tantalum disilicide (TaSi₂) (P6₂22), dissolved V, rich limits set by the pure elements or spontaneous vacancies, ignoring other compounds by RPBE on r2SCAN geometries (remark: not checked against measurements) → Q_int (equilibrium, Ta-rich, from the most stable site) 4.75 eV, Q_int (equilibrium, Si-rich, from the most stable site) 6.08 eV
tantalum hemicarbide (Ta₂C) (P3̄m1), dissolved Zn, rich limits set by the pure elements or spontaneous vacancies, ignoring other compounds by RPBE on r2SCAN geometries (remark: not checked against measurements) → Q_int (equilibrium, Ta-rich, from the most stable site) 5.28 eV, Q_int (equilibrium, C-rich, from the most stable site) 6.28 eV